Substitutional Ir on the Si site in zincblende Ge0.5Si0.5 (ordered approximant, net defect charge +1 e, 1×10²⁶ defects/m³, e-ph scattering omitted) was studied in PBEsol (partly with r2SCAN force constants) + T-matrix and Boltzmann transport (remark: the same calculation in r2SCAN missed its lab check on dopants that give free carriers; from a small supercell, whose images affect the defect strongly; the real, disordered material conducts heat much less well), where its average phonon-defect scattering rate at 0.5 THz equals 0.084 ns⁻¹, its average phonon-defect scattering rate at 1 THz equals 2.1 ns⁻¹, its average phonon-defect scattering rate at 1.5 THz equals 44 ns⁻¹, its average phonon-defect scattering rate at 2 THz equals 150 ns⁻¹, its average phonon-defect scattering rate at 3 THz equals 56 ns⁻¹ and its average phonon-defect scattering rate at 4 THz equals 66 ns⁻¹.
Within HSE06 (partly with r2SCAN force constants) + T-matrix and Boltzmann transport, a vacancy on O's site in monoclinic ZrO2 (P21/c) (threefold O site, charge +2, no free-carrier scattering, 1e20 defects/cm³) (remark: the same calculation in r2SCAN missed its lab check on dopants that give free carriers; the defect's scattering is probably a little low; the host's anharmonic force constants fit less well than usual; a lower structure may have been missed; this charge state may not be the stable one) is found to have an average phonon-defect scattering rate at 1.5 THz of 2.9 ns⁻¹, an average phonon-defect scattering rate at 2 THz of 9.4 ns⁻¹, an average phonon-defect scattering rate at 3 THz of 73 ns⁻¹, an average phonon-defect scattering rate at 4 THz of 140 ns⁻¹ and an average phonon-defect scattering rate at 6 THz of 150 ns⁻¹.
Within PBEsol (partly with r2SCAN force constants) + T-matrix and Boltzmann transport, substitutional Cr on the C site in 3C-silicon carbide (F-43m) (charge state +2, 2 unpaired electrons, off-site Cr resembling a vacancy-interstitial pair, free-carrier scattering neglected, defect concentration 1 × 10²⁰ cm⁻³) (remark: the same calculation in r2SCAN missed its lab check on dopants that give free carriers; the defect's scattering is probably a little low; leaves out scattering by the defect's spin or reorientation; from a small supercell, whose images affect the defect strongly; the force constants are rough; sensitive to a small gap between the defect's levels) is found to have an average phonon-defect scattering rate at 2 THz of 3.6 ns⁻¹, an average phonon-defect scattering rate at 3 THz of 340 ns⁻¹, an average phonon-defect scattering rate at 4 THz of 72 ns⁻¹, an average phonon-defect scattering rate at 6 THz of 260 ns⁻¹, an average phonon-defect scattering rate at 8 THz of 240 ns⁻¹ and an average phonon-defect scattering rate at 12 THz of 220 ns⁻¹.
Within HSE06 (partly with r2SCAN force constants) + T-matrix and Boltzmann transport, an interstitial Ru atom in wurtzite aluminum nitride (P6_3mc) (defects of charge +2 at 1 × 10²⁰ cm⁻³, no scattering by free electrons or holes) (remark: the same calculation in r2SCAN missed its lab check on dopants that give free carriers; the defect's scattering is probably a little low) is found to have an average phonon-defect scattering rate at 2 THz of 2.3 ns⁻¹, an average phonon-defect scattering rate at 3 THz of 14 ns⁻¹, an average phonon-defect scattering rate at 4 THz of 54 ns⁻¹, an average phonon-defect scattering rate at 6 THz of 230 ns⁻¹, an average phonon-defect scattering rate at 8 THz of 160 ns⁻¹ and an average phonon-defect scattering rate at 12 THz of 190 ns⁻¹.
An interstitial Ni atom in zincite (zinc oxide) (defect charge +2, spin moment 2 μ_B, concentration 1·10²⁰ cm⁻³, neglecting scattering by free electrons and holes) was studied in HSE06 (partly with r2SCAN force constants) + T-matrix and Boltzmann transport (remark: the same calculation in r2SCAN missed its lab check on dopants that give free carriers; the defect's scattering is probably a little low; leaves out scattering by the defect's spin or reorientation), where its average phonon-defect scattering rate at 1.5 THz equals 4.0 ns⁻¹, its average phonon-defect scattering rate at 2 THz equals 25 ns⁻¹, its average phonon-defect scattering rate at 3 THz equals 80 ns⁻¹ and its average phonon-defect scattering rate at 4 THz equals 100 ns⁻¹.
Substitutional Au on the In site in indium gallium zinc oxide (R3m) (ordered model, charge q = 0, n_def = 1×10²⁰ cm⁻³) was studied in HSE06 (partly with r2SCAN force constants) + T-matrix and Boltzmann transport (remark: the same calculation in r2SCAN missed its lab check; the real, disordered material conducts heat much less well), where its average phonon-defect scattering rate at 0.5 THz equals 0.023 ns⁻¹, its average phonon-defect scattering rate at 1 THz equals 0.36 ns⁻¹, its average phonon-defect scattering rate at 1.5 THz equals 2.1 ns⁻¹, its average phonon-defect scattering rate at 2 THz equals 4.7 ns⁻¹, its average phonon-defect scattering rate at 3 THz equals 42 ns⁻¹ and its average phonon-defect scattering rate at 4 THz equals 58 ns⁻¹.
Substitutional P on the Be site in wurtzite beryllium oxide (P6_3mc) (defects of charge +1 at 1 × 10²⁰ cm⁻³, no scattering by free electrons or holes) was studied in PBEsol (partly with r2SCAN force constants) + T-matrix and Boltzmann transport (remark: the same calculation in r2SCAN missed its lab check on dopants that give free carriers; the defect's scattering is probably a little low; from a small supercell, whose images affect the defect strongly; rough, as an atom is too loosely held to be harmonic), where its average phonon-defect scattering rate at 3 THz equals 32 ns⁻¹, its average phonon-defect scattering rate at 4 THz equals 230 ns⁻¹, its average phonon-defect scattering rate at 6 THz equals 70 ns⁻¹, its average phonon-defect scattering rate at 8 THz equals 110 ns⁻¹, its average phonon-defect scattering rate at 12 THz equals 150 ns⁻¹ and its average phonon-defect scattering rate at 16 THz equals 170 ns⁻¹.